First-principles data

| compound | symmetry | case | theory | remark | result |
|---|---|---|---|---|---|
| CoSO | P3m1, trigonal | - | rev-vdW-DF2 | doubtful | density of states within about 0.4 eV of the Fermi level 0.897 states/eV per atom |
| TiNbCN | P4/mmm | neutral Ti-on-Nb antisite, 32-atom cell | DFT-PBE | - | density of states within about 0.4 eV of the Fermi level 0.397 states/eV per atom |
| WVS₂Se₂ | P3m1, trigonal | neutral antisite sulfur on the vanadium sublattice, 24-atom cell | PBE+D3(BJ) | - | density of states within about 0.4 eV of the Fermi level 0.278 states/eV per atom; net spin moment of the cell 0.000 μB; largest spin moment on one atom 0.001 μB |
| CuTi₂S₄ | I4₁/amd, tetragonal | gallium substituting for copper, 1 in 4 | DFT-PBE | - | density of states within about 0.4 eV of the Fermi level 0.544 states/eV per atom |
| NiPtAg6Cu8 | Pm | - | r²SCAN+rVV10 | - | density of states within about 0.4 eV of the Fermi level 0.363 states/eV per atom |
| BaIr2P2 | I4/mmm | neutral Ir-on-P antisite, 25-atom cell | DFT-PBEsol | - | density of states within about 0.4 eV of the Fermi level 0.336 states/eV per atom |
| 1T-tantalum disulphide | - | phosphorus substituting for sulfur, 1 in 18 | PBE+D3(BJ) | - | density of states within about 0.4 eV of the Fermi level 0.433 states/eV per atom |
| Nb2MoReS8 | Pmm2 | neutral Nb vacancy (site 2 of 2), 24-atom cell | PBE+D3(BJ) | - | density of states within about 0.4 eV of the Fermi level 0.567 states/eV per atom |